Crystal, Symmetry, Case, Method, Mean O–Si distance over 2 neighbors of the defect O atom in a 64-site cell with one k-point [Å], Mean C–Si distance over 4 neighbors of the defect C atom in a 64-site cell with one k-point [Å]
diamond cubic Si, Fd-3m, "C on Si's site next to interstitial O, charge 0, Cs symmetry", RPBE at r2SCAN's lattice, 1.634, 2.004